copper niobate (CuNb₂O₆) (P1̄, triclinic)
functional: vdW-DF-cx+U
remark: not the ground state
net moment: 0.11 μB/atom

Ni₅Cu (P4/mmm, tetragonal)
functional: hybrid DFT (HSE06)
net moment: 0.66 μB/atom

TbRu₂B₂ (I4/mmm, tetragonal), in the TbFe₂B₂ lattice
functional: PBEsol+SOC
net moment: 1.21 μB/atom

CoNiAl₂ (Cm, monoclinic), in the PtNiAl₂ lattice
functional: rev-vdW-DF2
net moment: 0.09 μB/atom

MnAlF₅ (Immm, orthorhombic), +1.6% (100) biaxial strain
functional: r2SCAN+rVV10
net moment: 0.71 μB/atom

CeHg (Pm3̄m, cubic)
functional: HISS
net moment: 0.71 μB/atom

Bi₂VO₅ (Cmc2₁, orthorhombic)
functional: hybrid DFT (HSE06)
net moment: 0.12 μB/atom

manganese ditelluride (MnTe₂) (P3̄m1, trigonal)
functional: r2SCAN+rVV10
net moment: 1.04 μB/atom

Ba₂Er₂O₅ (C2/m, monoclinic)
functional: r2SCANh
net moment: 0.67 μB/atom

hexagonal InFeO₃ (P6₃/mmc, hexagonal), under 6 GPa pressure
functional: WC
remark: not the ground state
net moment: 0.90 μB/atom

CoC₂N₂S₂ (C2/m, monoclinic), under 0.5 GPa pressure
functional: r2SCAN+rVV10
net moment: 0.43 μB/atom

CoIrGe₂ (Pmc2₁, orthorhombic), in the RuIrGe₂ lattice
functional: hybrid DFT (HSE06)
net moment: 0.25 μB/atom

FeNiZn₂ (P4/mmm, tetragonal)
functional: hybrid DFT (HSE06)
net moment: 0.68 μB/atom

Bi₂CrAlO₆ (R3, rhombohedral)
functional: DFT (r2SCAN)
net moment: 0.30 μB/atom

VCo2 (Immm)
functional: AM05
net moment: 0.42 μB/atom

Fe2Pd3Ag (P4/mmm)
functional: DFT-PBEsol
net moment: 1.13 μB/atom

GeVTe₃ (R3̄, rhombohedral), in the GeCrTe₃ lattice
functional: DFT (LDA)
net moment: 0.40 μB/atom

α-Sr2VO4 (I4/mmm)
functional: TPSS
net moment: 0.13 μB/atom

CaMnTe₂O₈ (C2/m, monoclinic)
functional: DFT-PBEsol
net moment: 0.25 μB/atom

nickel metasilicate (NiSiO₃) (R3̄, rhombohedral), -2.25% strain applied along the [0001] axis
functional: hybrid DFT (HSE06)
net moment: 0.40 μB/atom

HfMnAu₄ (P4/mmm, tetragonal), under 16 GPa pressure
functional: rSCAN
net moment: 0.68 μB/atom

Ir₃WO₈ (Immm, orthorhombic)
functional: PBEsol+SOC
net moment: 0.00 μB/atom

FeGa2Te4 (P-42m), -2.4% uniaxial strain along [001]
functional: DFT (r2SCAN)
remark: not the ground state
net moment: 0.57 μB/atom

Nb2Mo2Se5Te3 (P3m1)
functional: DFT (LDA)
net moment: 0.00 μB/atom